Calculated properties

| Crystal | Space group | Theory | Formation energy per atom [eV/atom] |
|---|---|---|---|
| Mg3Hf3Ir3InGa2 | Imm2 | GGA-PBEsol | -0.5 |